First-principles data

formula  system  method  remark  result
Ga2O3 with an amorphous structure  O atom (bonded to 3 Ga; 2.70 Å from the defect) at an O vacancy (charge 0; the missing O was bonded to 3 Ga; nearest metals Ga at 1.3 Å, Ga at 1.8 Å, Ga at 1.9 Å, Ga at 3.2 Å and Ga at 3.4 Å)  HSE06 on r²SCAN geometries  such values missed their lab check; a learned potential made the glass; includes a lasting rearrangement of the glass  ¹⁷O quadrupole coupling C_Q (eQV_zz/h) 5.20 MHz
amorphous In-Ga-Zn oxide (In:Ga:Zn = 2:1:3)  O atom (bonded to 2 Ga and 2 Zn; 2.45 Å from the defect) at interstitial H (charge -1; as a hydroxyl; nearest metals Ga at 2.4 Å, Zn at 2.5 Å, Zn at 2.5 Å, In at 2.5 Å and Zn at 2.6 Å)  LAK on r²SCAN geometries  such values missed their lab check; a learned potential made the glass; it may ionize in a larger cell; metals trap two of the electrons, and in HSE06 such forms are almost never as stable as charge +1; includes a lasting rearrangement of the glass  ¹⁷O quadrupole coupling C_Q (eQV_zz/h) -2.45 MHz
amorphous InGaZnO4 quenched at 270 K/ps  O atom (bonded to 2 In and 2 Zn; 3.88 Å from the defect) at interstitial H (charge -1; as a hydroxyl; nearest metals In at 2.5 Å, In at 2.5 Å, In at 2.8 Å, Zn at 2.8 Å and In at 3.0 Å)  HSE06 on r²SCAN geometries  such values missed their lab check; a learned potential made the glass; metals trap two of the electrons, and in HSE06 such forms are almost never as stable as charge +1  ¹⁷O quadrupole coupling C_Q (eQV_zz/h) 3.72 MHz
amorphous In-Ga-Zn-O (In:Ga:Zn = 3:1:1)  O atom (bonded to 4 In at 2.11 to 2.37 Å), sample 3, generated by quenching, no defect introduced  HSE06 on r²SCAN geometries  such values missed their lab check; a learned potential made the glass  ¹⁷O quadrupole coupling C_Q (eQV_zz/h) 1.18 MHz
amorphous In-Ga-Zn-O (In:Ga:Zn = 4:2:3)  O atom (bonded to 2 In and 2 Zn; 3.24 Å from the defect) at an O vacancy (charge +2; the missing O was bonded to 2 In and 2 Zn; nearest metals In at 2.2 Å, Zn at 2.3 Å, Zn at 2.4 Å, In at 2.5 Å and In at 3.4 Å)  LAK on r²SCAN geometries  such values missed their lab check; a learned potential made the glass; the sign means little, as η is near 1  ¹⁷O quadrupole coupling C_Q (eQV_zz/h) -1.43 MHz
a-InGaO (In:Ga = 1:1)  O atom (bonded to 1 In and 2 Ga; 3.28 Å from the defect) at an O vacancy (charge +2; the missing O was bonded to 2 In and 1 Ga; nearest metals In at 2.1 Å, In at 2.7 Å, Ga at 3.0 Å, Ga at 3.1 Å and Ga at 3.2 Å)  LAK on r²SCAN geometries  such values missed their lab check; a learned potential made the glass; includes a lasting rearrangement of the glass  ¹⁷O quadrupole coupling C_Q (eQV_zz/h) 5.81 MHz
amorphous In-Ga-Zn oxide (In:Ga:Zn = 5:1:6)  O atom (bonded to 3 In and 1 Zn; 3.68 Å from the defect) at an O vacancy (charge 0; the missing O was bonded to 3 In; nearest metals In at 1.3 Å, In at 2.2 Å, In at 3.0 Å, Zn at 3.3 Å and In at 3.3 Å)  HSE06 on r²SCAN geometries  such values missed their lab check; a learned potential made the glass; includes a lasting rearrangement of the glass; the sign means little, as η is near 1  ¹⁷O quadrupole coupling C_Q (eQV_zz/h) -1.48 MHz
a-InGaO (In:Ga = 3:1)  O atom (bonded to 2 In and 1 Ga; 2.91 Å from the defect) at an O vacancy holding two H (charge 0; as two H on metals; the missing O was bonded to 1 In and 2 Ga; nearest metals Ga at 1.9 Å, Ga at 2.0 Å, In at 2.3 Å, In at 3.2 Å and Ga at 3.2 Å)  r²SCAN  such values missed their lab check; a learned potential made the glass  ¹⁷O quadrupole coupling C_Q (eQV_zz/h) 4.74 MHz; quadrupolar asymmetry parameter ηQ 0.16
amorphous In-Ga-Zn oxide (In:Ga:Zn = 3:2:1)  O atom (bonded to 2 In and 1 Ga; 3.26 Å from the defect) at an O vacancy holding one H (charge +1; as H on metal; the missing O was bonded to 3 In and 1 Ga; nearest metals In at 1.9 Å, In at 2.2 Å, In at 2.6 Å, Ga at 2.7 Å and In at 3.8 Å)  HSE06 on r²SCAN geometries  such values missed their lab check; a learned potential made the glass  ¹⁷O quadrupole coupling C_Q (eQV_zz/h) 6.43 MHz
amorphous In-Ga-Zn-O (In:Ga:Zn = 1:2:1)  O atom (bonded to 1 In and 2 Ga; 3.21 Å from the defect) at interstitial H (charge -1; as a hydroxyl; nearest metals Ga at 2.3 Å, In at 2.4 Å, Ga at 2.6 Å, Zn at 2.6 Å and In at 2.6 Å)  LAK on r²SCAN geometries  such values missed their lab check; a learned potential made the glass; metals trap two of the electrons, and in HSE06 such forms are almost never as stable as charge +1; includes a lasting rearrangement of the glass  ¹⁷O quadrupole coupling C_Q (eQV_zz/h) 5.22 MHz
amorphous In-Ga-Zn oxide (In:Ga:Zn = 2:1:1)  O atom (bonded to 1 In, 1 Ga and 1 Zn; 3.75 Å from the defect) at an O vacancy (charge +2; the missing O was bonded to 2 In and 2 Zn; nearest metals Zn at 1.8 Å, Zn at 2.1 Å, In at 2.3 Å, In at 2.7 Å and Ga at 3.3 Å)  r²SCAN  such values missed their lab check; a learned potential made the glass; includes a lasting rearrangement of the glass  ¹⁷O quadrupole coupling C_Q (eQV_zz/h) 5.37 MHz; quadrupolar asymmetry parameter ηQ 0.22
amorphous In-Ga-Zn-O (In:Ga:Zn = 2:2:1)  O atom (bonded to 3 Ga; 2.38 Å from the defect) at interstitial H (charge -1; as H on metal; nearest metals Ga at 1.7 Å, Zn at 1.8 Å, Zn at 2.7 Å, Ga at 3.0 Å and Ga at 3.1 Å)  HSE06 on r²SCAN geometries  such values missed their lab check; a learned potential made the glass; usually not the lowest form at this charge  ¹⁷O quadrupole coupling C_Q (eQV_zz/h) 4.77 MHz
amorphous In-Ga-Zn-O (In:Ga:Zn = 2:3:1)  O atom (bonded to 3 In; 3.32 Å from the defect) at an O vacancy (charge 0; the missing O was bonded to 2 In, 1 Ga and 1 Zn; nearest metals Ga at 1.6 Å, In at 1.7 Å, Zn at 2.1 Å, In at 2.5 Å and In at 3.5 Å)  LAK on r²SCAN geometries  such values missed their lab check; a learned potential made the glass  ¹⁷O quadrupole coupling C_Q (eQV_zz/h) -4.49 MHz
amorphous In-Ga-Zn-O (In:Ga:Zn = 3:1:2)  O atom (neighbours Zn at 1.94 Å (which has 3 O), Zn at 1.97 Å (4 O), Zn at 1.99 Å (4 O), Zn at 2.00 Å (4 O); 3.18 Å from the defect) at an O vacancy (charge 0; the missing O was bonded to 1 In, 1 Ga and 2 Zn; nearest metals Ga at 1.8 Å, Zn at 1.9 Å, Zn at 2.4 Å, In at 2.5 Å and In at 3.4 Å)  LAK on r²SCAN geometries  such values missed their lab check; a learned potential made the glass  ¹⁷O quadrupole coupling C_Q (eQV_zz/h) -1.23 MHz; quadrupolar asymmetry parameter ηQ 0.56
a-GaZnO (Ga:Zn = 1:5)  O atom (bonded to 1 Ga and 3 Zn at 1.85 to 2.07 Å), sample 2, generated by quenching, no defect introduced  r²SCAN  such values missed their lab check; a learned potential made the glass  ¹⁷O quadrupole coupling C_Q (eQV_zz/h) -3.37 MHz; quadrupolar asymmetry parameter ηQ 0.87
amorphous In-Ga-Zn-O (In:Ga:Zn = 5:1:3)  O atom (bonded to 3 In and 1 Zn at 1.86 to 2.23 Å), sample 1, generated by quenching, no defect introduced  r²SCAN  such values missed their lab check; a learned potential made the glass  ¹⁷O quadrupole coupling C_Q (eQV_zz/h) -1.71 MHz; quadrupolar asymmetry parameter ηQ 0.59
In2O3 with an amorphous structure  O atom (bonded to 3 In; 3.03 Å from the defect) at an O vacancy holding one H (charge +1; as H on metal; the missing O was bonded to 3 In; nearest metals In at 2.3 Å, In at 2.7 Å, In at 2.8 Å, In at 2.8 Å and In at 3.6 Å)  HSE06 on r²SCAN geometries  such values missed their lab check; a learned potential made the glass  ¹⁷O quadrupole coupling C_Q (eQV_zz/h) 5.55 MHz
a-InZnO (In:Zn = 1:2)  O atom (bonded to 3 In and 1 Zn; 2.72 Å from the defect) at an O vacancy holding one H (charge -1; as H on metal; the missing O was bonded to 4 In; nearest metals In at 1.9 Å, In at 2.2 Å, In at 2.3 Å, In at 2.7 Å and Zn at 2.9 Å)  HSE06 on r²SCAN geometries  such values missed their lab check; a learned potential made the glass; it may ionize in a larger cell; metals trap two of the electrons, and in HSE06 such forms are almost never as stable as charge +1; the sign means little, as η is near 1  ¹⁷O quadrupole coupling C_Q (eQV_zz/h) 3.06 MHz
amorphous Ga-Zn oxide (Ga:Zn = 1:1)  O atom (bonded to 1 Ga and 2 Zn; to 1 Ga and 3 Zn without the defect; 2.64 Å from the defect) at interstitial H (charge -1; as a hydroxyl; nearest metals Ga at 2.4 Å, Zn at 2.4 Å, Zn at 2.7 Å, Zn at 3.1 Å and Zn at 3.2 Å)  LAK on r²SCAN geometries  such values missed their lab check; a learned potential made the glass; metals trap two of the electrons, and in HSE06 such forms are almost never as stable as charge +1; includes a lasting rearrangement of the glass  ¹⁷O quadrupole coupling C_Q (eQV_zz/h) -3.59 MHz
amorphous In-Ga-Zn-O (In:Ga:Zn = 4:1:1)  O atom (bonded to 2 In, 1 Ga and 1 Zn; 2.78 Å from the defect) at an O vacancy holding two H (charge 0; as two H on metals; the missing O was bonded to 3 In and 1 Ga; nearest metals In at 2.2 Å, In at 2.2 Å, In at 2.2 Å, Ga at 2.3 Å and In at 3.1 Å)  r²SCAN  such values missed their lab check; a learned potential made the glass  ¹⁷O quadrupole coupling C_Q (eQV_zz/h) -2.94 MHz; quadrupolar asymmetry parameter ηQ 0.44
a-InGaO (In:Ga = 1:5)  O atom (bonded to 3 Ga; 3.85 Å from the defect) (the higher in coupling of 2 such) at interstitial H (charge +1; as a hydroxyl; nearest metals Ga at 2.4 Å, Ga at 2.6 Å, In at 2.7 Å, Ga at 2.9 Å and Ga at 3.6 Å)  LAK on r²SCAN geometries  such values missed their lab check; a learned potential made the glass  ¹⁷O quadrupole coupling C_Q (eQV_zz/h) 5.79 MHz
amorphous In-Ga-Zn-O (In:Ga:Zn = 10:1:1)  O atom (bonded to 3 In and 1 Zn; 3.89 Å from the defect) at an O vacancy holding two H (charge +2; as one H on metal and a hydroxyl; the missing O was bonded to 3 In and 1 Zn; nearest metals In at 1.9 Å, In at 2.3 Å, Zn at 2.6 Å, In at 2.8 Å and In at 3.4 Å)  LAK on r²SCAN geometries  such values missed their lab check; a learned potential made the glass  ¹⁷O quadrupole coupling C_Q (eQV_zz/h) -1.05 MHz
amorphous In-Zn oxide (In:Zn = 5:1)  O atom (bonded to 3 In and 1 Zn at 2.15 to 2.24 Å), defect-free, quenched sample 1  r²SCAN with semicore states  such values missed their lab check; a learned potential made the glass  ¹⁷O quadrupole coupling C_Q (eQV_zz/h) 2.06 MHz
amorphous In-Ga-Zn-O (In:Ga:Zn = 1:4:1)  O atom (bonded to 3 Ga; 2.77 Å from the defect) at an O vacancy holding one H (charge +1; as H on metal; the missing O was bonded to 1 In and 2 Ga; nearest metals Ga at 1.9 Å, In at 2.5 Å, Ga at 2.9 Å, Ga at 2.9 Å and Ga at 3.3 Å)  HSE06 on r²SCAN geometries  such values missed their lab check; a learned potential made the glass  ¹⁷O quadrupole coupling C_Q (eQV_zz/h) 5.65 MHz